{"compound": "Al1 Ir1 Mn1 Ta1", "space_group": "F4̄3m, No. 216", "system": "+1.5% uniaxial strain along [111]", "method": "optPBE-vdW", "cell volume per atom [A^3/atom]": 14.5}